DFT results

## L12 VRh$_{3}$, Sn incorporated on the Rh sublattice, 1 of 24 replaced
hybrid DFT (HSE06) results
remark: doubtful: the average over energy may be far from the value at the Fermi level itself, and can even change the other way
density of states within about 0.4 eV of the Fermi level: 0.433 states/eV per atom